{"compound": "Ca2Si2AsP2Cl3", "space_group": "Cm", "system": "with the lattice vectors of Ca2Si2AsP2Br3", "method": "DFT-PBE", "remark": "doubtful: so small a gap may close between the k-points", "computed electronic band gap [eV]": 0.08}